| crystal | symmetry | system | theory | result |
|---|---|---|---|---|
| Cd5SeTe4 | I4/mmm | - | DFT-LDA | density of states N(E) averaged over approximately EF ± 0.2 eV 0.440 states/eV per atom |
| Ni2InSn | Fm-3m | - | SCAN | density of states N(E) averaged over approximately EF ± 0.2 eV 0.322 states/eV per atom; average band velocity magnitude at EF 8.233 10⁵ m/s |
| cubic magnesium stannide | - | +1.5% shear strain between [001] and [110] | DFT (PBE) | density of states N(E) averaged over approximately EF ± 0.2 eV 0.092 states/eV per atom; E_strained − E_unstrained 0.550 meV per atom; tangential stress 0.435 GPa |
| Sc3CoC4 | Immm | -3% uniaxial strain along [100], other dimensions held | r2SCAN meta-GGA | density of states N(E) averaged over approximately EF ± 0.2 eV 0.348 states/eV per atom; E_strained − E_unstrained 10.63 meV per atom; uniaxial tensile stress (negative in compression) -10.11 GPa |